Sn on In's site with added F near the interface of amorphous HfO2 on amorphous In2O3, 3.0 Å into the amorphous In2O3 from interface 1; HSE06 (remark: one site in one model; shallow levels aren't counted); preferred charge state for a Fermi level at the valence band top of amorphous In2O3 2 e; equilibrium defect charge in the n-type limit, EF = EC of amorphous In2O3 0.00 e